Calculated properties

An H atom (neighbours In at 2.04 Å (which has 5 O), In at 2.08 Å (4 O), In at 2.44 Å (5 O); nearest O at 2.65 and 2.69 Å) at an O vacancy holding one H (charge +1; as H on metal; the missing O was bonded to 4 In; nearest metals In at 2.2 Å, In at 2.3 Å, In at 2.3 Å, In at 2.6 Å and In at 3.9 Å) in amorphous In2O3 (a-In2O3) was studied in HSE06 on r2SCAN geometries (remark: such values missed their lab check, which had only other elements; a learned potential made the glass), where its nuclear quadrupole coupling constant C_Q of ²H equals -0.025 MHz and its η (EFG) equals 0.49. An H atom (neighbours In at 1.74 Å (which has 4 O); nearest O at 2.62 and 2.71 Å) at an O vacancy holding two H (charge 0; as two H on metals; the missing O was bonded to 1 In and 2 Zn; nearest metals Zn at 2.0 Å, In at 2.1 Å, Zn at 2.3 Å, In at 3.4 Å and In at 3.4 Å) in amorphous In-Zn oxide (In:Zn = 2:1) was studied in HSE06 on r2SCAN geometries (remark: such values missed their lab check, which had only other elements; a learned potential made the glass), where its nuclear quadrupole coupling constant C_Q of ²H equals 0.062 MHz and its η (EFG) equals 0.09. Within LAK on r2SCAN geometries, an H atom (of a hydroxyl; nearest O at 0.975 and 1.97 Å; its O has Ga at 1.88 Å (which has 4 O), Ga at 2.02 Å (5 O)) at interstitial H (charge -1; as a hydroxyl; nearest metals Ga at 2.4 Å, Ga at 2.4 Å, In at 3.0 Å, In at 3.0 Å and Zn at 3.3 Å) in non-crystalline In–Ga–Zn oxide with [In]:[Ga]:[Zn] = 3:1:1 (remark: such values missed their lab check, which had only other elements; a learned potential made the glass; metals trap two of the electrons, and in HSE06 such forms are almost never as stable as charge +1; includes a lasting rearrangement of the glass) is found to have a nuclear quadrupole coupling constant C_Q of ²H of 0.259 MHz and a η (EFG) of 0.11. Within LAK on r2SCAN geometries, an H atom (neighbours Ga at 1.60 Å (which has 3 O), In at 2.00 Å (4 O); nearest O at 2.51 and 2.65 Å) at an O vacancy holding one H (charge -1; as H on metal; the missing O was bonded to 2 In, 1 Ga and 1 Zn; nearest metals Ga at 2.1 Å, In at 2.2 Å, Zn at 2.2 Å, In at 2.4 Å and Zn at 3.2 Å) in non-crystalline In–Ga–Zn oxide with [In]:[Ga]:[Zn] = 1:3:2 (remark: such values missed their lab check, which had only other elements; a learned potential made the glass; it may ionize in a larger cell; metals trap two of the electrons, and in HSE06 such forms are almost never as stable as charge +1) is found to have a nuclear quadrupole coupling constant C_Q of ²H of 0.087 MHz and a η (EFG) of 0.16. An H atom (neighbours Ga at 1.61 Å (which has 4 O); nearest O at 2.43 and 2.59 Å) at an O vacancy with two H 3.9 and 4.1 Å away (charge 0; as two H on metals; the missing O was bonded to 3 Ga; the metals nearest to the vacant site are Ga at 2.1 Å, Ga at 2.1 Å, Ga at 2.8 Å, Ga at 2.9 Å and Ga at 2.9 Å) in a-In-Ga-O (cation ratio In:Ga = 1:5) was studied in LAK on r2SCAN geometries (remark: such values missed their lab check, which had only other elements; a learned potential made the glass; includes a lasting rearrangement of the glass), where its nuclear quadrupole coupling constant C_Q of ²H equals 0.061 MHz and its η (EFG) equals 0.17. Within LAK on r2SCAN geometries, an H atom (neighbours Ga at 1.53 Å (which has 3 O); nearest O at 2.55 and 2.58 Å) at an O vacancy holding one H (charge -1; as H on metal; the missing O was bonded to 3 Ga; nearest metals Ga at 1.6 Å, Ga at 1.7 Å, Ga at 2.1 Å, Ga at 3.4 Å and Ga at 3.5 Å) in non-crystalline In–Ga–Zn oxide with [In]:[Ga]:[Zn] = 1:4:1 (remark: such values missed their lab check, which had only other elements; a learned potential made the glass; metals trap two of the electrons, and in HSE06 such forms are almost never as stable as charge +1) is found to have a nuclear quadrupole coupling constant C_Q of ²H of 0.085 MHz and a η (EFG) of 0.05. An H atom (neighbours Ga at 1.65 Å (which has 3 O), Ga at 1.75 Å (4 O); nearest O at 2.49 and 2.52 Å; H at 2.28 Å) at an O vacancy holding two H (charge 0; as two H on metals; the missing O was bonded to 3 Ga; nearest metals Ga at 1.6 Å, Ga at 2.1 Å, Ga at 2.4 Å, In at 3.3 Å and Ga at 3.4 Å) in a-In-Ga-O (cation ratio In:Ga = 1:1) was studied in LAK on r2SCAN geometries (remark: such values missed their lab check, which had only other elements; a learned potential made the glass; includes a lasting rearrangement of the glass), where its nuclear quadrupole coupling constant C_Q of ²H equals 0.101 MHz and its η (EFG) equals 0.06. An H atom (of a hydroxyl; nearest O at 1.005 and 1.61 Å; its O has Ga at 1.96 Å (which has 5 O), Ga at 1.97 Å (5 O)) at interstitial H (charge +1; as a hydroxyl; nearest metals Ga at 2.3 Å, Ga at 2.4 Å, Ga at 2.5 Å, Ga at 2.6 Å and Ga at 3.4 Å) in a-Ga-Zn-O (cation ratio Ga:Zn = 5:1) was studied in LAK on r2SCAN geometries (remark: such values missed their lab check, which had only other elements; a learned potential made the glass; includes a lasting rearrangement of the glass), where its nuclear quadrupole coupling constant C_Q of ²H equals 0.176 MHz and its η (EFG) equals 0.20. Within DFT-r2SCAN, an H atom (neighbours Ga at 1.60 Å (which has 4 O), In at 2.20 Å (4 O); nearest O at 2.34 and 2.46 Å) at an O vacancy holding one H (charge -1; as H on metal; the missing O was bonded to 3 In and 1 Ga; nearest metals Ga at 2.0 Å, In at 2.3 Å, In at 2.3 Å, In at 2.4 Å and Ga at 2.8 Å) in non-crystalline In–Ga–Zn oxide with [In]:[Ga]:[Zn] = 2:3:1 (remark: such values missed their lab check, which had only other elements; a learned potential made the glass; it may ionize in a larger cell; metals trap two of the electrons, and in HSE06 such forms are almost never as stable as charge +1; includes a lasting rearrangement of the glass) is found to have a nuclear quadrupole coupling constant C_Q of ²H of 0.060 MHz and a η (EFG) of 0.32. Within DFT-r2SCAN, an H atom (of a hydroxyl; nearest O at 1.089 and 1.37 Å; its O has Ga at 1.87 Å (which has 4 O), Ga at 1.88 Å (4 O)) at interstitial H (charge -1; as a hydroxyl; nearest metals Ga at 2.4 Å, Ga at 2.4 Å, Ga at 2.5 Å, Ga at 2.7 Å and In at 2.9 Å) in a-In-Ga-O (cation ratio In:Ga = 1:2) (remark: such values missed their lab check, which had only other elements; a learned potential made the glass; metals trap two of the electrons, and in HSE06 such forms are almost never as stable as charge +1; includes a lasting rearrangement of the glass) is found to have a nuclear quadrupole coupling constant C_Q of ²H of 0.060 MHz and a η (EFG) of 0.33. An H atom (of a hydroxyl; nearest O at 1.027 and 1.59 Å; its O has Ga at 1.91 Å (which has 4 O), Zn at 2.03 Å (4 O), Zn at 2.12 Å (4 O)) at interstitial H (charge -1; as a hydroxyl; nearest metals Zn at 2.5 Å, Ga at 2.5 Å, Zn at 2.5 Å, Ga at 2.6 Å and Ga at 3.0 Å) in a-Ga-Zn-O (cation ratio Ga:Zn = 1:1) was studied in HSE06 on r2SCAN geometries (remark: such values missed their lab check, which had only other elements; a learned potential made the glass; metals trap two of the electrons; includes a lasting rearrangement of the glass), where its nuclear quadrupole coupling constant C_Q of ²H equals 0.140 MHz and its η (EFG) equals 0.03. Within LAK on r2SCAN geometries, an H atom (of a hydroxyl; nearest O at 0.990 and 1.70 Å; its O has Zn at 2.00 Å (which has 3 O), Zn at 2.10 Å (4 O), Zn at 2.20 Å (5 O)) at interstitial H (charge -1; as a hydroxyl; nearest metals Zn at 2.3 Å, Zn at 2.4 Å, Zn at 2.6 Å, Ga at 2.6 Å and Zn at 2.6 Å) in amorphous Ga-Zn oxide (Ga:Zn = 1:5) (remark: such values missed their lab check, which had only other elements; a learned potential made the glass; metals trap two of the electrons, and in HSE06 such forms are almost never as stable as charge +1; includes a lasting rearrangement of the glass) is found to have a nuclear quadrupole coupling constant C_Q of ²H of 0.212 MHz and a η (EFG) of 0.02.